Within r²SCAN+rVV10, the reaction SiH3* + H* → SiH2* + H2(g) (elimination from an adsorbed fragment; the group's H leaves with the other site's H, and its Si atom bonds to that site) at an atom of a step's edge and a top atom bonded to it (Si-SiH3 and C-H) on H-covered 4H-SiC(000-1) with bilayer steps, apart from the reacting sites (surface supercell of 2.62 nm²) (remark: not checked against measurements) is found to have a barrier height of 3.75 eV and a reverse activation barrier measured from the adsorbed final state of 1.72 eV.
Within rev-vdW-DF2//r²SCAN+rVV10, the reaction O-SiH2(NEt2)* + H → O-SiH2(NEtCHMe)* + H2 (hydrogen abstraction by a radical; following O-H* + SiH2(NEt2)2 → O-SiH2(NEt2)* + HNEt2; the grafted Si is bonded to one O of the surface) on α-cristobalite SiO2(101) with 4.9 single silanols per nm² (1.63 nm² cell) (remark: not checked against measurements) is found to have an activation energy E_a measured from the adsorbed state of -0.03 eV, an E(TS) − E(separated reactants) of -0.11 eV, an E(TS) − E(adsorbed products) of 0.53 eV and an effective activation barrier E_eff (maximum height of any state above any preceding state, desorption included) of 0.05 eV.
The reaction BH3(g) → BH2* + H* (dissociative adsorption) at the two atoms of one dimer (bare Si and bare Si) on clean Si(001)-(2×1) with one subsurface P atom just below the reaction site (surface supercell of 2.36 nm²) was studied in rev-vdW-DF2//r²SCAN+rVV10 (remark: r2SCAN+rVV10 missed its lab check on barriers; a higher saddle may lie on the way; the saddle covers only a later part of the step), where its reaction barrier referenced to the starting point of the path equals 0.05 eV, its apparent barrier referenced to separated reactants equals -1.83 eV and its ΔE‡_rev equals 0.08 eV.
Within rev-vdW-DF2//r²SCAN+rVV10, the etch step (*Si)3SiF + MeOH(g) → (*Si)3Si(OCH3) + HF(g) (MeOH replacing F) on Si(111), with one F on each top Si atom (1.15 nm² cell) (remark: r2SCAN+rVV10 missed its lab check on barriers) is found to have an E_a (from the adsorbed state) of 0.73 eV, a ΔE‡ measured from the separated reactants of 0.39 eV, an E(TS) − E(adsorbed products) of 0.55 eV and a ΔE_overall (maximum of later-state minus earlier-state energy, incl. desorption) of 0.73 eV.
Within rev-vdW-DF2//r²SCAN+rVV10, the reaction AsH2C(CH3)3(g) → AsHC(CH3)3* + H* (dissociative adsorption) at two bonded surface atoms (bare Ge and bare Ge) on otherwise H-saturated Ge(110) (surface supercell of 1.36 nm²) (remark: r2SCAN+rVV10 missed its lab check on barriers) is found to have an E_a from the adsorbed state of 0.73 eV, an apparent barrier referenced to separated reactants of -0.12 eV and a ΔE‡_rev of 1.12 eV.
The reaction O-H* + HfCp(NMe2)3 → O-Hf(NMe2)3* + CpH (HfCp(NMe2)3 = (cyclopentadienyl)tris(dimethylamido)hafnium) on β-Si3N4(0001) with mixed OH/NH termination (6.0 and 6.0 groups per nm², respectively) (supercell area of 1.50 nm²) was studied in ωB97M-V//r²SCAN+rVV10 (remark: r2SCAN+rVV10 missed its lab check on barriers; an approximate top, which may be no true saddle; the slab has a lower form), where its activation barrier relative to the adsorbed state equals 1.31 eV and its transition-state energy referenced to the reactants at infinite separation equals 0.46 eV.
Within RPBE//r²SCAN+rVV10, the reaction O-SiMe3* + NH3 → O-H* + SiMe3(NH2) (inhibitor's displacement; following O-H* + SiMe3(NMe2) → O-SiMe3* + HNMe2; the grafted Si is bonded to one O of the surface) on α-Al2O3(0001), hydroxylated, 15.3 bridging OH groups/nm² (surface supercell of 1.37 nm²) (remark: not checked against measurements) is found to have an E_a from the adsorbed state of 2.15 eV, an apparent barrier referenced to separated reactants of 2.08 eV and a reverse activation barrier measured from the adsorbed final state of 2.40 eV.
Within HSE06-D3(BJ)//r²SCAN+rVV10 with a CCSD(T) cluster correction, the reaction Br* + H* → HBr(g) (recombinative desorption) at two bonded surface atoms (Ge-Br and Sn-H) on otherwise H-saturated Ge(110) (surface supercell of 1.36 nm²) (remark: r2SCAN+rVV10 missed its lab check on barriers) is found to have a barrier height of 1.91 eV, a reverse activation barrier measured from the adsorbed final state of 0.36 eV and a ΔE‡_overall, largest rise from any state to a subsequent one, desorption step included of 1.91 eV.
Within optB88-vdW//r²SCAN+rVV10, the reaction Hf(NEtMe)4 → Hf(NEtMe)3* + NEtMe* (with further changes of bonds; Hf(NEtMe)4 = tetrakis(ethylmethylamido)hafnium) on wurtzite-type CoO(0001) surface with a bridging OH coverage of 5.7 nm⁻² (model of the native oxide of Co) (supercell area of 1.40 nm²) (remark: r2SCAN+rVV10 missed its lab check on barriers; a higher saddle may lie on the way; includes a rearrangement of the surface; this method nearly closes the oxide's gap) is found to have an activation barrier relative to the adsorbed state of 0.55 eV.
Within RPBE//r²SCAN+rVV10, the reaction O-H* + Hf(NMe2)4 → O-Hf(NMe2)3* + HNMe2 (first ligand exchange) on hydroxylated monoclinic-phase HfO2 (-111), OH site density 2.3 per nm² terminal plus 2.3 per nm² bridging (surface supercell of 1.31 nm²) (remark: r2SCAN+rVV10 missed its lab check on barriers) is found to have an E_a from the adsorbed state of 0.05 eV, an apparent barrier referenced to separated reactants of 0.97 eV and a reverse activation barrier measured from the adsorbed final state of 0.47 eV.
The etch step *AsH + HF(g) → F (on 1 Ga) + *AsH-H (HF splitting its H-F bond) on GaAs(110), with one OH on each top Ga and one H on each top As (cell area 1.35 nm²) was studied in rev-vdW-DF2//r²SCAN+rVV10 (remark: not checked against measurements; a higher saddle may lie on the way; the surface is metastable, as it has a lower form), where its E_a from the adsorbed state equals 1.63 eV, its energy of the TS referenced to the separated reactants equals 0.80 eV and its activation barrier in the reverse direction equals 0.71 eV.
Within rev-vdW-DF2//r²SCAN+rVV10, the etch step (*Ge)2(*SiH)GeF + HF(g) + H2O(g) → (*Ge)2GeF2 + *SiH2 + H2O(g) (HF breaking the Ge-Si dimer bond, with H2O as the proton's relay) on Si0.5Ge0.5(100)(2×1) with one H per dimer atom (cell area 1.22 nm²) (remark: r2SCAN+rVV10 missed its lab check on barriers; one random arrangement of the alloy) is found to have an E_a from the adsorbed state of 1.45 eV, an energy of the TS referenced to the separated reactants of 0.54 eV and a reverse reaction barrier with the products still adsorbed of 1.50 eV.
Within r²SCAN on r²SCAN+rVV10 geometries, the reaction Al-O + NH3 → Al-NH2 + H-O of one molecule with one Al-O bond in Zr2Al2O7 with an amorphous structure (at one typical 1.78 Å bond of the attacked AlO5 unit, leaving O shared by 2 Al and 1 Zr, its other bonds at 95° and 136° to this one) (remark: barely checked against measurements; a learned potential made the glass; other bonds change too; probably about 0.2 eV too low, to judge by coupled cluster on molecules; the search is unsure in glasses with a metal; the attacked bond doesn't fully break) is found to have an activation energy relative to the molecule's lowest-energy state next to the bond of 1.02 eV.
The reaction Hf(OtBu)4 → Hf(OtBu)3* + OtBu* (Hf(OtBu)4 = tetrakis(tert-butoxo)hafnium) on clean Pt(111) (supercell area of 1.67 nm²) was studied in RPBE//r²SCAN+rVV10 (remark: r2SCAN+rVV10 missed its lab check on barriers; its electronic state is in doubt; the saddle may be that of another motion), where its activation barrier relative to the adsorbed state equals 0.54 eV and its transition-state energy referenced to the reactants at infinite separation equals 2.78 eV.
The reaction AlCl3 → AlCl2* + Cl* on clean Cu(111) (supercell area of 0.88 nm²) was studied in rev-vdW-DF2//r²SCAN+rVV10 (remark: r2SCAN+rVV10 missed its lab check on barriers), where its activation barrier relative to the adsorbed state equals 0.21 eV and its transition-state energy referenced to the reactants at infinite separation equals -1.02 eV.